orthorhombic Sc-Ru-Ga compound ScRu₃Ga₂ [Cmmm], 99Ru Mössbauer resonance; DFT-r2SCAN; mean isomer shift against Ru metal -0.45 mm/s
tetragonal BaAuF₄ (barium gold fluoride) [I4/mcm]; DFT-r2SCAN; Neel temperature 6.7 K; mean field temperature 8.9 K; Curie Weiss temperature -11 K; magnon bandwidth 5.5 meV; fastest magnon speed 4.4 km/s; slowest magnon speed 2.1 km/s
monoclinic MoSeCl₃ [C2/c]; r2SCAN+U+rVV10; energy of formation -0.9 eV per atom
ZnPtF5 [C2/c]; DFT-HSE06; theoretical least direct gap 2.90 eV
tetragonal Mn-Au-Bi compound MnAu₄Bi [P4/mmm]; DFT-r2SCAN; mean Bader basin volume (Mn) 11.2 Å³; mean Bader basin volume (Au) 20.5 Å³; mean Bader basin volume (Bi) 22.6 Å³
orthorhombic ScRuB₄ (scandium ruthenium boride) [Pbam]; DFT-r2SCAN; unscreened plasma energy of free electrons 3.03 eV; least unscreened plasma energy over polarisations 2.85 eV; lowest plasmon 22.42 eV; sunlight absorbed by an opaque piece 51 %; daylight through a 10 nm film 25 %; width of hyperbolic range 0.00 eV
monoclinic SrPd₂F₆ (strontium palladium fluoride) [C2/m]; DFT-HSE06; theoretical band gap 2.4 eV
monoclinic LaSO₅H [P2₁/c]; DFT-r2SCAN; hole mass (at 15° from c) 1.3 m_e; hole mass (at 15° from the normal to the bc plane) 3.6 m_e